First-principles data

crystal; system; theory; remark; switching barrier [meV per formula unit]
wurtzite GaN with Zn on 12.5% of the cation sites and W on 4.17% of the cation sites; stress-free, one quasi-random Ga40Zn6W2N48 cell, lowest unconstrained path found for polarization reversal in 48 formula units; DFT (PBEsol); not checked against measurements; 98.3